Task: estimate the r²SCAN+rVV10 result for monoclinic Np2PaRb3Se6 (C2/m, No. 12).
Answer: plasma frequency 0.75 eV, rms Fermi velocity 1.18 ×10⁵ m/s, resistivity times mean free path 127 ×10⁻¹⁶ Ω m², lowest plasma frequency 0.62 eV, highest plasma frequency 0.95 eV and resistivity times mean free path along best axis 87.0 ×10⁻¹⁶ Ω m²

Q: What does r²SCAN give for CaLaPd10 (Pmmm)?
A: The plasma frequency is 4.14 eV, the rms Fermi velocity is 3.54 ×10⁵ m/s, the resistivity times mean free path is 11.3 ×10⁻¹⁶ Ω m², the lowest plasma frequency is 3.45 eV, the highest plasma frequency is 4.97 eV and the resistivity times mean free path along best axis is 7.41 ×10⁻¹⁶ Ω m².

Q: What does r²SCAN give for Y3Pt2Ga4 (C2/m)?
A: The plasma frequency is 2.98 eV, the rms Fermi velocity is 4.96 ×10⁵ m/s, the resistivity times mean free path is 30.4 ×10⁻¹⁶ Ω m², the lowest plasma frequency is 2.15 eV, the highest plasma frequency is 3.81 eV and the resistivity times mean free path along best axis is 20.5 ×10⁻¹⁶ Ω m².

Task: estimate the r²SCAN result for tetragonal In5Ag (P4/mmm, No. 123).
Answer: plasma frequency 9.31 eV, rms Fermi velocity 13.6 ×10⁵ m/s, resistivity times mean free path 8.09 ×10⁻¹⁶ Ω m², lowest plasma frequency 8.93 eV, highest plasma frequency 9.49 eV and resistivity times mean free path along best axis 7.81 ×10⁻¹⁶ Ω m²

Task: estimate the r²SCAN result for tetragonal AuPd2Mg2Sc5 (P4/mbm, No. 127).
Answer: plasma frequency 2.75 eV, rms Fermi velocity 3.34 ×10⁵ m/s, resistivity times mean free path 24.7 ×10⁻¹⁶ Ω m², lowest plasma frequency 2.39 eV, highest plasma frequency 3.37 eV and resistivity times mean free path along best axis 19.8 ×10⁻¹⁶ Ω m²

Q: What does r²SCAN give for Sc6Sn5 (Ibam)?
A: The plasma frequency is 1.50 eV, the rms Fermi velocity is 1.68 ×10⁵ m/s, the resistivity times mean free path is 41.8 ×10⁻¹⁶ Ω m², the lowest plasma frequency is 1.39 eV, the highest plasma frequency is 1.64 eV and the resistivity times mean free path along best axis is 38.5 ×10⁻¹⁶ Ω m².

Q: What does r²SCAN give for orthorhombic SnIrMgCa (Cmc21, No. 36)?
A: The plasma frequency is 3.81 eV, the rms Fermi velocity is 5.68 ×10⁵ m/s, the resistivity times mean free path is 20.4 ×10⁻¹⁶ Ω m², the lowest plasma frequency is 1.61 eV, the highest plasma frequency is 4.65 eV and the resistivity times mean free path along best axis is 14.7 ×10⁻¹⁶ Ω m².

Q: What does r²SCAN give for La3Cu3Ag (C2/m)?
A: The plasma frequency is 2.77 eV, the rms Fermi velocity is 3.03 ×10⁵ m/s, the resistivity times mean free path is 20.9 ×10⁻¹⁶ Ω m², the lowest plasma frequency is 2.26 eV, the highest plasma frequency is 3.46 eV and the resistivity times mean free path along best axis is 13.9 ×10⁻¹⁶ Ω m².

Task: estimate the r²SCAN result for La2Pd5Ge (I4mm).
Answer: plasma frequency 1.29 eV, rms Fermi velocity 3.07 ×10⁵ m/s, resistivity times mean free path 120 ×10⁻¹⁶ Ω m², lowest plasma frequency 1.22 eV, highest plasma frequency 1.33 eV and resistivity times mean free path along best axis 117 ×10⁻¹⁶ Ω m²

Q: What does r²SCAN+rVV10 give for Na4MnPu3Se8 (R-3m)?
A: The plasma frequency is 0.29 eV, the rms Fermi velocity is 0.37 ×10⁵ m/s, the resistivity times mean free path is 288 ×10⁻¹⁶ Ω m², the lowest plasma frequency is 0.04 eV, the highest plasma frequency is 0.36 eV and the resistivity times mean free path along best axis is 197 ×10⁻¹⁶ Ω m².

Q: What does r²SCAN give for FeNi4 (I4/m)?
A: The plasma frequency is 6.11 eV, the rms Fermi velocity is 3.88 ×10⁵ m/s, the resistivity times mean free path is 7.99 ×10⁻¹⁶ Ω m², the lowest plasma frequency is 6.06 eV, the highest plasma frequency is 6.13 eV and the resistivity times mean free path along best axis is 7.75 ×10⁻¹⁶ Ω m².

Q: What does r²SCAN+rVV10 give for rhombohedral AlIrCa2 (R3m, No. 160)?
A: The plasma frequency is 3.85 eV, the rms Fermi velocity is 5.18 ×10⁵ m/s, the resistivity times mean free path is 18.4 ×10⁻¹⁶ Ω m², the lowest plasma frequency is 3.82 eV, the highest plasma frequency is 3.86 eV and the resistivity times mean free path along best axis is 17.3 ×10⁻¹⁶ Ω m².